Relaxed structures from a DFT study of interstitial Ag at the perfect screw dislocation in Ge (Fd-3m)

They can include metastable forms and reference structures, such as a clean host or a free molecule. Learned potentials proposed many of the starting structures, and made any amorphous part.

The defect in the dipole's cell (AgGe576, charge -1), relaxed in r2SCAN:
577
Lattice="21.2816 -19.7002 2.0054 20.7081 19.7002 -2.014 0 0 16.0607" pbc="T T T"
Ge 30.174 10.256 -1.02
Ge 27.84 9.486 -0.794
Ge 13.889 9.349 -0.678
Ge 25.507 6.244 -0.624
Ge 13.875 6.891 -0.637
Ge 16.202 10.203 -0.555
Ge 23.175 10.302 -0.587
Ge 25.49 13.597 -0.612
Ge 18.555 6.141 -0.494
Ge 20.867 6.992 -0.501
Ge 20.861 9.451 -0.523
Ge 16.2 12.664 -0.505
Ge 23.169 12.76 -0.517
Ge 18.58 3.684 -0.371
Ge 18.511 13.513 -0.448
Ge 18.5 15.972 -0.305
Ge 20.797 16.832 -0.298
Ge 40.808 0.414 0.016
Ge 20.718 19.287 -0.045
Ge 5.837 0.481 0.089
Ge 30.017 0.551 0.208
Ge 14.103 -2.941 0.343
Ge 5.713 2.928 0.374
Ge 36.068 3.628 0.395
Ge 27.747 -2.654 0.479
Ge 33.752 2.766 0.515
Ge 11.83 -3.878 0.643
Ge 8.047 3.668 0.628
Ge 11.825 -6.296 0.73
Ge 8.053 6.146 0.742
Ge 31.356 6.979 0.858
Ge 31.361 9.438 0.936
Ge 30.459 -9.394 1.04
Ge 9.472 -6.984 1.069
Ge 30.451 -6.894 1.05
Ge 10.376 6.927 1.107
Ge 10.381 9.388 1.056
Ge 28.991 3.874 1.244
Ge 29.004 6.291 1.182
Ge 32.793 -6.169 1.322
Ge 12.711 10.182 1.282
Ge 26.68 10.298 1.269
Ge 26.677 12.765 1.34
Ge 7.063 -2.768 1.433
Ge 12.761 2.779 1.403
Ge 15.059 6.097 1.412
Ge 24.348 7.046 1.409
Ge 24.347 9.498 1.401
Ge 32.719 -3.695 1.463
Ge 26.659 3.065 1.472
Ge 15.073 3.636 1.549
Ge 22.038 6.186 1.512
Ge 17.375 6.942 1.494
Ge 17.373 9.401 1.463
Ge 19.686 10.249 1.491
Ge 19.677 12.707 1.549
Ge 15.031 13.485 1.494
Ge 21.988 13.554 1.523
Ge 4.751 -3.635 1.567
Ge 22.055 3.727 1.625
Ge 35.07 -2.927 1.671
Ge 10.752 -0.57 1.663
Ge 26.533 0.651 1.711
Ge 19.751 2.868 1.668
Ge 21.957 16.012 1.677
Ge 34.968 -0.476 1.917
Ge 24.329 -0.346 1.885
Ge 19.82 0.415 1.932
Ge 17.525 -0.45 2.003
Ge 2.291 0.446 1.992
Ge 12.972 0.357 1.959
Ge 37.293 0.381 2.007
Ge 6.971 -0.336 2.118
Ge 22.102 -3.688 2.208
Ge 17.57 -2.907 2.233
Ge 24.357 -2.811 2.167
Ge 20.04 -16.831 2.276
Ge 22.346 -15.974 2.296
Ge 22.324 -13.515 2.429
Ge 19.945 -6.998 2.417
Ge 22.253 -6.14 2.425
Ge 15.271 -3.756 2.354
Ge 37.252 2.832 2.355
Ge 4.543 3.744 2.388
Ge 17.655 -12.762 2.468
Ge 24.64 -12.671 2.512
Ge 17.645 -10.302 2.516
Ge 24.645 -10.208 2.544
Ge 19.961 -9.456 2.47
Ge 15.297 -6.211 2.505
Ge 15.335 -13.604 2.558
Ge 26.995 -6.903 2.649
Ge 10.622 -2.896 2.594
Ge 32.552 3.648 2.645
Ge 12.986 -9.494 2.721
Ge 26.969 -9.368 2.697
Ge 12.987 -7.045 2.725
Ge 30.113 0.583 2.846
Ge 9.203 3.006 2.761
Ge 32.55 6.115 2.786
Ge 27.828 -2.615 3.028
Ge 9.103 0.596 3.044
Ge 30.18 10.271 3.003
Ge 29.347 -6.179 3.13
Ge 8.301 -6.125 3.151
Ge 30.205 2.993 3.159
Ge 11.558 6.097 3.191
Ge 34.002 -7.062 3.316
Ge 8.314 -3.651 3.276
Ge 11.559 3.629 3.313
Ge 27.848 7.032 3.255
Ge 13.877 9.385 3.339
Ge 27.849 9.49 3.255
Ge 25.509 6.26 3.414
Ge 13.881 6.921 3.381
Ge 23.174 10.289 3.436
Ge 25.486 13.583 3.393
Ge 25.506 3.823 3.5
Ge 18.548 6.134 3.521
Ge 20.862 6.985 3.517
Ge 20.858 9.444 3.493
Ge 16.198 10.214 3.458
Ge 16.195 12.673 3.51
Ge 23.167 12.747 3.501
Ge 36.311 -3.754 3.638
Ge 31.799 -2.932 3.641
Ge 3.549 -2.831 3.639
Ge 27.879 -0.199 3.558
Ge 16.263 2.816 3.61
Ge 18.572 3.675 3.646
Ge 18.506 13.522 3.569
Ge 38.611 -2.903 3.717
Ge 23.221 2.924 3.652
Ge 18.479 15.982 3.713
Ge 20.781 16.835 3.721
Ge 23.263 0.469 3.903
Ge 3.378 -0.387 3.989
Ge 20.984 -0.405 3.964
Ge 38.535 -0.444 3.955
Ge 16.301 0.369 3.965
Ge 33.946 0.375 4.05
Ge 40.836 0.411 4
Ge 20.694 19.289 3.998
Ge 29.604 -3.885 4.079
Ge 25.729 -3.605 4.098
Ge 13.986 -0.5 4.088
Ge 5.635 0.464 4.07
Ge 21.016 -2.86 4.217
Ge 23.521 -16.801 4.276
Ge 18.859 -16.02 4.317
Ge 18.728 -3.727 4.262
Ge 21.152 -12.709 4.445
Ge 18.783 -6.184 4.418
Ge 14.109 -2.945 4.368
Ge 31.729 -0.565 4.363
Ge 5.711 2.925 4.393
Ge 36.067 3.651 4.427
Ge 18.835 -13.559 4.454
Ge 25.808 -13.501 4.522
Ge 21.147 -10.246 4.481
Ge 16.478 -9.486 4.539
Ge 23.467 -9.395 4.526
Ge 16.472 -7.027 4.5
Ge 23.459 -6.926 4.467
Ge 14.168 -12.783 4.613
Ge 25.786 -6.067 4.56
Ge 11.777 -3.688 4.625
Ge 33.748 2.808 4.568
Ge 28.132 -12.697 4.706
Ge 14.165 -10.329 4.678
Ge 28.147 -10.243 4.729
Ge 11.782 -6.166 4.733
Ge 7.993 3.853 4.687
Ge 8.009 6.271 4.779
Ge 31.362 6.956 4.861
Ge 31.36 9.421 4.947
Ge 30.513 -9.589 5.065
Ge 30.543 -7.174 5.078
Ge 9.468 -6.964 5.098
Ge 10.403 9.35 5.127
Ge 29.049 6.154 5.207
Ge 10.378 6.908 5.15
Ge 32.867 -6.329 5.335
Ge 29.055 3.676 5.285
Ge 12.72 10.177 5.342
Ge 26.662 10.32 5.286
Ge 7.072 -2.813 5.417
Ge 12.76 2.753 5.45
Ge 15.052 6.085 5.427
Ge 24.345 7.031 5.445
Ge 24.343 9.488 5.43
Ge 26.659 12.775 5.363
Ge 33.046 -3.905 5.49
Ge 26.707 2.969 5.462
Ge 22.032 6.185 5.531
Ge 17.37 6.938 5.509
Ge 17.366 9.401 5.478
Ge 19.684 10.249 5.504
Ge 15.042 13.475 5.53
Ge 21.992 13.56 5.537
Ge 4.757 -3.657 5.57
Ge 15.076 3.618 5.564
Ge 22.051 3.727 5.646
Ge 19.678 12.71 5.563
Ge 35.257 -2.936 5.704
Ge 9.066 0.548 5.687
Ge 26.821 0.515 5.731
Ge 19.747 2.867 5.684
Ge 21.961 16.02 5.69
Ag 27.59 -2.31 5.816
Ge 24.504 -0.362 5.898
Ge 19.807 0.412 5.923
Ge 17.527 -0.455 5.971
Ge 35.191 -0.467 5.958
Ge 6.851 -0.386 5.984
Ge 37.446 0.387 6.027
Ge 12.846 0.319 6.114
Ge 2.286 0.443 6.061
Ge 22.264 -3.678 6.214
Ge 24.612 -2.823 6.19
Ge 20.045 -16.835 6.284
Ge 22.35 -15.987 6.305
Ge 17.573 -2.909 6.25
Ge 22.327 -13.527 6.441
Ge 19.962 -6.988 6.434
Ge 22.276 -6.133 6.445
Ge 15.273 -3.762 6.383
Ge 37.28 2.831 6.362
Ge 4.537 3.745 6.4
Ge 17.659 -12.749 6.487
Ge 24.642 -12.685 6.524
Ge 17.654 -10.291 6.531
Ge 19.971 -9.446 6.488
Ge 15.3 -6.218 6.514
Ge 15.341 -13.589 6.586
Ge 24.636 -10.227 6.551
Ge 26.975 -6.95 6.638
Ge 9.201 2.868 6.636
Ge 12.981 -9.494 6.705
Ge 26.964 -9.419 6.698
Ge 12.979 -7.035 6.69
Ge 29.54 -3.931 6.7
Ge 32.509 3.635 6.696
Ge 10.619 -3.025 6.758
Ge 32.525 6.111 6.811
Ge 29.35 -6.334 7.01
Ge 31.733 -0.661 7
Ge 30.174 10.251 7.012
Ge 10.721 -0.618 7.051
Ge 8.279 -6.123 7.178
Ge 11.54 6.075 7.226
Ge 27.84 7.024 7.218
Ge 27.841 9.477 7.239
Ge 8.273 -3.655 7.327
Ge 30.197 2.859 7.325
Ge 11.516 3.609 7.317
Ge 34.012 -7.068 7.391
Ge 31.759 -3.078 7.37
Ge 25.529 6.186 7.421
Ge 13.875 6.886 7.399
Ge 13.888 9.343 7.363
Ge 25.487 13.598 7.421
Ge 25.546 3.722 7.516
Ge 18.551 6.144 7.539
Ge 20.864 6.993 7.535
Ge 20.857 9.452 7.511
Ge 16.2 10.2 7.481
Ge 23.172 10.301 7.454
Ge 16.202 12.661 7.537
Ge 23.166 12.76 7.521
Ge 3.565 -2.834 7.644
Ge 16.272 2.827 7.634
Ge 18.511 13.512 7.589
Ge 36.354 -3.768 7.706
Ge 23.23 2.897 7.655
Ge 18.576 3.686 7.661
Ge 18.502 15.97 7.748
Ge 20.797 16.832 7.744
Ge 38.633 -2.905 7.776
Ge 27.849 -0.422 7.847
Ge 20.974 -0.418 7.95
Ge 33.855 0.314 7.915
Ge 23.275 0.437 7.872
Ge 3.517 -0.385 8.013
Ge 38.535 -0.449 8.025
Ge 16.434 0.38 7.967
Ge 40.814 0.414 8.044
Ge 20.717 19.287 7.988
Ge 14.177 -0.473 8.065
Ge 5.835 0.478 8.12
Ge 21.087 -2.872 8.206
Ge 23.512 -16.799 8.301
Ge 18.874 -16.011 8.328
Ge 18.772 -3.723 8.263
Ge 25.806 -3.654 8.289
Ge 30.048 0.532 8.277
Ge 18.784 -6.182 8.429
Ge 14.098 -2.938 8.377
Ge 5.709 2.926 8.405
Ge 36.071 3.626 8.428
Ge 18.843 -13.556 8.466
Ge 25.809 -13.498 8.546
Ge 21.156 -12.712 8.456
Ge 21.149 -10.254 8.493
Ge 23.467 -9.41 8.54
Ge 16.468 -7.028 8.517
Ge 23.467 -6.95 8.477
Ge 28.167 -2.85 8.513
Ge 33.756 2.756 8.549
Ge 14.149 -12.773 8.633
Ge 16.476 -9.487 8.555
Ge 25.791 -6.112 8.585
Ge 14.149 -10.305 8.692
Ge 11.826 -3.878 8.678
Ge 8.042 3.67 8.662
Ge 28.124 -12.669 8.773
Ge 28.135 -10.217 8.774
Ge 11.824 -6.297 8.762
Ge 8.047 6.149 8.779
Ge 31.351 6.965 8.888
Ge 31.359 9.427 8.967
Ge 30.49 -9.513 9.077
Ge 30.506 -7.069 9.09
Ge 9.472 -6.989 9.102
Ge 10.375 9.383 9.134
Ge 28.998 6.265 9.212
Ge 10.368 6.926 9.169
Ge 28.992 3.84 9.274
Ge 12.709 10.174 9.328
Ge 26.677 10.292 9.297
Ge 32.81 -6.205 9.351
Ge 24.356 7.016 9.437
Ge 24.35 9.477 9.431
Ge 26.675 12.761 9.37
Ge 32.835 -3.727 9.508
Ge 7.058 -2.769 9.467
Ge 12.747 2.793 9.45
Ge 26.715 2.887 9.522
Ge 15.054 6.099 9.451
Ge 22.04 6.174 9.54
Ge 17.371 6.943 9.527
Ge 17.368 9.402 9.501
Ge 19.682 10.251 9.525
Ge 15.025 13.479 9.536
Ge 4.746 -3.634 9.6
Ge 15.067 3.639 9.58
Ge 19.674 12.709 9.587
Ge 21.983 13.56 9.557
Ge 35.149 -2.947 9.699
Ge 10.745 -0.568 9.692
Ge 19.752 2.861 9.693
Ge 22.06 3.713 9.65
Ge 21.955 16.015 9.718
Ge 26.632 0.405 9.805
Ge 34.996 -0.495 9.945
Ge 24.362 -0.405 9.936
Ge 17.527 -0.453 10.028
Ge 2.289 0.447 10.025
Ge 12.962 0.365 9.988
Ge 19.826 0.406 9.953
Ge 37.308 0.378 10.037
Ge 17.581 -2.911 10.247
Ge 24.572 -2.852 10.247
Ge 6.966 -0.336 10.152
Ge 20.041 -16.832 10.304
Ge 22.345 -15.977 10.326
Ge 22.252 -3.699 10.256
Ge 19.959 -6.998 10.445
Ge 15.276 -3.756 10.376
Ge 37.257 2.828 10.386
Ge 4.541 3.748 10.419
Ge 22.322 -13.519 10.459
Ge 17.657 -12.762 10.498
Ge 24.636 -12.678 10.541
Ge 17.65 -10.302 10.545
Ge 19.969 -9.457 10.499
Ge 15.297 -6.213 10.532
Ge 22.275 -6.154 10.453
Ge 15.336 -13.606 10.589
Ge 24.639 -10.219 10.569
Ge 10.614 -2.896 10.622
Ge 26.956 -9.379 10.729
Ge 26.978 -6.922 10.666
Ge 32.545 3.632 10.682
Ge 12.984 -9.499 10.75
Ge 12.986 -7.048 10.755
Ge 29.429 -3.744 10.806
Ge 9.196 3.008 10.796
Ge 32.543 6.103 10.817
Ge 30.084 0.56 10.928
Ge 29.326 -6.184 11.01
Ge 30.174 10.266 11.03
Ge 9.098 0.597 11.076
Ge 8.298 -6.127 11.18
Ge 30.193 2.977 11.202
Ge 11.551 6.108 11.245
Ge 8.31 -3.654 11.307
Ge 27.843 7.019 11.28
Ge 27.844 9.48 11.281
Ge 33.998 -7.073 11.356
Ge 11.546 3.639 11.366
Ge 25.519 6.204 11.433
Ge 13.877 6.923 11.421
Ge 13.874 9.388 11.382
Ge 25.485 13.583 11.421
Ge 31.665 -2.97 11.547
Ge 25.532 3.745 11.514
Ge 18.546 6.131 11.55
Ge 20.86 6.982 11.54
Ge 20.858 9.441 11.52
Ge 16.195 10.214 11.497
Ge 23.172 10.29 11.456
Ge 16.188 12.673 11.55
Ge 23.167 12.748 11.527
Ge 16.257 2.816 11.638
Ge 18.499 13.524 11.606
Ge 36.295 -3.762 11.706
Ge 3.548 -2.83 11.675
Ge 23.225 2.901 11.673
Ge 18.568 3.671 11.668
Ge 38.596 -2.908 11.774
Ge 27.941 -0.393 11.79
Ge 18.468 15.984 11.762
Ge 20.773 16.838 11.761
Ge 23.26 0.446 11.926
Ge 3.376 -0.385 12.023
Ge 20.98 -0.416 11.986
Ge 38.536 -0.448 11.992
Ge 16.294 0.368 11.986
Ge 40.835 0.41 12.034
Ge 20.692 19.291 12.033
Ge 13.978 -0.498 12.115
Ge 33.958 0.357 12.069
Ge 5.632 0.469 12.105
Ge 21.032 -2.875 12.207
Ge 23.52 -16.8 12.306
Ge 18.862 -16.022 12.347
Ge 18.735 -3.733 12.268
Ge 31.747 -0.603 12.337
Ge 18.786 -6.189 12.442
Ge 25.75 -3.64 12.357
Ge 14.099 -2.945 12.383
Ge 5.709 2.93 12.423
Ge 18.834 -13.562 12.485
Ge 21.151 -12.715 12.476
Ge 21.144 -10.255 12.513
Ge 16.472 -7.031 12.527
Ge 23.455 -6.95 12.496
Ge 36.065 3.644 12.456
Ge 25.808 -13.496 12.554
Ge 14.163 -12.79 12.644
Ge 16.478 -9.49 12.567
Ge 23.463 -9.412 12.56
Ge 25.774 -6.103 12.607
Ge 11.77 -3.689 12.649
Ge 28.081 -2.809 12.581
Ge 33.748 2.792 12.596
Ge 28.13 -12.683 12.741
Ge 14.163 -10.334 12.708
Ge 7.988 3.861 12.718
Ge 28.136 -10.226 12.762
Ge 11.777 -6.167 12.761
Ge 8.007 6.281 12.808
Ge 31.356 6.951 12.892
Ge 31.354 9.418 12.974
Ge 30.47 -9.473 13.093
Ge 9.463 -6.968 13.126
Ge 30.479 -7.017 13.079
Ge 29.039 6.153 13.237
Ge 10.36 6.966 13.183
Ge 10.372 9.43 13.15
Ge 29.035 3.675 13.321
Ge 26.66 10.319 13.31
Ge 32.834 -6.316 13.354
Ge 7.073 -2.81 13.444
Ge 24.339 7.034 13.444
Ge 24.341 9.489 13.442
Ge 12.706 10.2 13.374
Ge 26.66 12.774 13.389
Ge 32.859 -3.898 13.492
Ge 12.761 2.748 13.482
Ge 26.686 2.956 13.53
Ge 15.056 6.083 13.458
Ge 17.373 6.936 13.539
Ge 17.372 9.398 13.507
Ge 19.687 10.248 13.533
Ge 4.76 -3.657 13.6
Ge 15.075 3.616 13.597
Ge 22.03 6.183 13.552
Ge 19.681 12.709 13.591
Ge 15.02 13.486 13.56
Ge 21.994 13.562 13.564
Ge 35.126 -2.946 13.726
Ge 9.066 0.551 13.717
Ge 19.741 2.865 13.705
Ge 22.045 3.725 13.658
Ge 21.968 16.021 13.717
Ge 26.773 0.517 13.764
Ge 24.464 -0.37 13.937
Ge 19.792 0.41 13.938
Ge 17.514 -0.456 13.992
Ge 35.178 -0.478 13.992
Ge 6.852 -0.384 14.014
Ge 12.85 0.318 14.149
Ge 2.286 0.446 14.094
Ge 37.436 0.379 14.06
Ge 22.166 -3.69 14.25
Ge 24.449 -2.826 14.227
Ge 20.046 -16.836 14.316
Ge 22.351 -15.986 14.337
Ge 17.555 -2.912 14.252
Ge 15.259 -3.766 14.395
Ge 37.276 2.825 14.392
Ge 4.54 3.751 14.433
Ge 22.329 -13.526 14.473
Ge 17.657 -12.754 14.517
Ge 19.967 -9.452 14.519
Ge 19.954 -6.994 14.466
Ge 15.295 -6.221 14.539
Ge 22.268 -6.144 14.472
Ge 15.339 -13.595 14.617
Ge 24.643 -12.681 14.557
Ge 17.649 -10.294 14.562
Ge 24.636 -10.222 14.588
Ge 12.976 -9.498 14.733
Ge 26.962 -9.406 14.74
Ge 12.974 -7.038 14.717
Ge 26.95 -6.938 14.674
Ge 9.202 2.873 14.658
Ge 32.504 3.638 14.721
Ge 29.221 -3.627 14.843
Ge 10.62 -3.023 14.787
Ge 32.523 6.113 14.841
Ge 29.262 -6.106 14.988
Ge 31.713 -0.616 14.976
Ge 10.722 -0.617 15.081
Ge 8.277 -6.122 15.206
Ge 11.542 6.078 15.23
Ge 27.836 7.037 15.247
Ge 11.514 3.613 15.341
Ge 33.985 -7.044 15.417
Ge 8.273 -3.653 15.356
Ge 31.586 -3.012 15.377
Ge 30.184 2.882 15.353
Ge 25.502 3.803 15.521
Ge 36.276 -3.757 15.727
Ge 3.571 -2.833 15.673
Ge 16.277 2.824 15.663
Ge 23.209 2.92 15.679
Ge 38.581 -2.903 15.806
Ge 27.748 -0.274 15.895
Ge 33.835 0.327 15.935
Ge 23.232 0.463 15.89
Ge 3.52 -0.384 16.042
Ge 20.939 -0.407 15.975
Ge 16.436 0.377 15.997
Ge 14.182 -0.481 16.095
Ge 38.525 -0.448 16.059
Ge 20.987 -2.865 16.218
Ge 23.515 -16.795 16.333
Ge 18.702 -3.725 16.282
Ge 25.548 -3.644 16.287
Ge 18.871 -16.016 16.359
Ge 18.841 -13.559 16.497
Ge 21.154 -12.713 16.487
Ge 21.144 -10.255 16.527
Ge 16.459 -7.031 16.546
Ge 23.451 -6.949 16.519
Ge 18.771 -6.183 16.458
Ge 25.814 -13.49 16.579
Ge 16.47 -9.49 16.585
Ge 23.461 -9.409 16.577
Ge 25.767 -6.094 16.623
Ge 14.147 -12.774 16.662
Ge 14.144 -10.306 16.721
Ge 28.13 -12.659 16.805
Ge 28.139 -10.203 16.803
